Simulation summary

[PBEsol on rescaled r2SCAN geometries] Ta [P4₂/mnm], B–vacancy complex, lowest-energy Ta site (remark: not checked against measurements): log₁₀ cv for 50% B trapping at 100 °C (cv in vacancies per host atom) = -26.8, log₁₀ cv for 50% B trapping at 400 °C (cv in vacancies per host atom) = -15.6, log₁₀ cv for 50% B trapping at 800 °C (cv in vacancies per host atom) = -10.4
[r2SCAN] WC [P6̄m2], B bound to the C vacancy (remark: not checked against measurements): log₁₀ cv for 50% B trapping at 100 °C (cv in vacancies per host atom) = -35.2, log₁₀ cv for 50% B trapping at 400 °C (cv in vacancies per host atom) = -19.7, log₁₀ cv for 50% B trapping at 800 °C (cv in vacancies per host atom) = -12.5
[r2SCAN+rVV10 on rescaled r2SCAN geometries] Ti₂AlN [P6₃/mmc], B bound to the N vacancy (remark: not checked against measurements): log₁₀ cv for 50% B trapping at 100 °C (cv in vacancies per host atom) = -37.7, log₁₀ cv for 50% B trapping at 400 °C (cv in vacancies per host atom) = -20.9, log₁₀ cv for 50% B trapping at 800 °C (cv in vacancies per host atom) = -13.1